Calculated properties

* zinc-blende SiGe (space group F-43m), iron atom occupying a silicon lattice site (Fe_Si), an ordered alloy, charge 0, spin 2, about C3v symmetry, nucleus: Ge with 3 Si at 2.38 to 2.41 Å and 1 Fe at 2.43 Å, 2.43 Å from the atom with the most spin, mean of 3 alike: PBEsol on HSE06 geometries (remark: not a gapped ground state in this method) net spin on the atom (in its Voronoi cell) 0.093 electrons
* polar orthorhombic (Pca21) ZrO2 with Eu on 6.25% of the cation sites and compensating vacancies on 1.56% of the O sites, stress-free, one quasi-random Zr30Eu2O63 cell, lowest unconstrained path found for polarization reversal in 32 formula units: r²SCAN (remark: not checked against measurements) switching barrier 15.0 meV per formula unit
* bulk solid MgF2 (space group P42/mnm), etch reaction MgF2(s) + 2 N2H4(g) → MgF2(N2H4)2(g): rev-vdW-DF2//r2SCAN+rVV10 (remark: only r2SCAN+rVV10 has a lab check's verdict) overall reaction energy per atom removed 1.37 eV
* adsorbed Ni monomer on Pt(111) stretched biaxially by 3%: transition-state theory on r2SCAN+rVV10 with PBEsol's prefactor (remark: not checked against measurements; the slab's magnetism may be an artefact) rate per path of hopping in the easiest direction (25 °C) 4e+08 s⁻¹, rate per path of hopping in the easiest direction (100 °C) 2.5e+09 s⁻¹, rate per path of hopping in the easiest direction (250 °C) 2.1e+10 s⁻¹, rate per path of hopping in the easiest direction (400 °C) 6.8e+10 s⁻¹
* the gas-phase protolysis Mo(CH3O)2Cl2 + CH3OH → Mo(CH3O)3Cl + HCl: PW6B95-D3(BJ)//ωB97X-D3(BJ) (remark: the same calculation in ωB97M-V missed its lab check on transition metals' reaction enthalpies) reaction enthalpy at 298 K 26.0 kJ/mol
* (10-10)-oriented ruthenium with 13.1 × 10¹⁴ oxygen atoms/cm² added to its bare surface, recoil ejection of RuO from the surface, RuO kicked as a unit along the outward surface normal, shared ligands included, bound by 8 Ru-Ru, 2 Ru-O and 2 O-Ru bonds, Ru 1.59 Å below the topmost atom, 0.92 nm² supercell, T = 0 K: r²SCAN mean length of its Ru-Ru bonds to the surface (before the kick) 2.69 Å, mean length of its Ru-O bonds to the surface (before the kick) 1.98 Å, mean length of its O-Ru bonds to the surface (before the kick) 2.00 Å, Ru-O bond length within the group (before the kick) 1.98 Å, total Bader charge of the group (before the kick) 0.04 e, Bader charge of the kicked Ru (before the kick) 0.77 e
* InGaZnO4 in the R3m structure with 11.1% Sb occupancy of the Ga positions (dopant density 1.4×10²¹ cm⁻³), crystalline, Ga and Zn in distinct layers, ordered neutral dopants, lattice constants fixed at pristine r2SCAN values, dopant site symmetry m, SOC neglected: LAK on r2SCAN geometries (remark: not checked against measurements; another form is close in energy, and other methods may prefer it) calculated gap between the doped cell's filled and empty bands (at the sampled k-points) 1.032 eV
* antipolar Pbca phase of ZrO2, polar-phase (101) in-plane lattice, ε_∥ = -3%, this phase in its lowest-energy epitaxial orientation: r²SCAN (remark: not checked against measurements) calculated band gap 4.37 eV
* reaction Cu(hfac)* → Cu* + hfac* on Al/Cu-terminated θ-CuAl2(101), hfac: hexafluoroacetylacetonate: harmonic transition-state theory on optB88-vdW//rev-vdW-DF2 (remark: the same calculation in rev-vdW-DF2 missed its lab check on barriers; the surface itself rearranges; the saddle has no imaginary mode on a rigid slab; the barrier may be far too high, as the path may not begin at the reactant's lowest pose) log10 of the backward rate constant in s⁻¹ (300 °C, per site at unit coverages) 8.3
* zircon-type HfSiO4, titanium–aluminum defect pair (Ti_Hf–Al_Si), lowest-energy configuration for each charge state: HSE (remark: not checked against measurements) relaxation volume (charge +1, Fermi level at the valence band top) -1.3 Å³, relaxation volume (charge +1, Fermi level at the conduction band bottom) 2.7 Å³
* (101) surface of α-cristobalite SiO2 with 4.9 Q³ silanols/nm², band of the Si-O stretch of O bonded to Hf and Si (mixed with the Hf-O stretch of O bonded to Hf and Si; one mode per cell) at the reacting site after the step O-HfBr3* + H → O-HfBr2* + HBr (earlier: HfBr4 binds at O-H and loses Br as HBr), cell covering 1.6 square nanometres: r2SCAN+rVV10 (remark: the product may have lower forms) mean length of the stretching bonds 1.609 Å, Cartesian force constant between the bond's two atoms (along the bond) 25.3 eV/Å², share of the named motion in the band 57 %
* adsorbate-free Ag (111) facet, Cl atom (in ClMoO2; bonded to Mo) of the adsorbed product of the step MoO2Cl2 → MoO2Cl* + Cl*, θ = 0.87 nm⁻²: PBEsol ΔSCF on r2SCAN+rVV10 geometries (remark: its lab check passed, but had no case like this; the product may have lower forms) core-level Cl 2p3/2 binding energy (from the Fermi level, calibrated to one measured line) 198.58 eV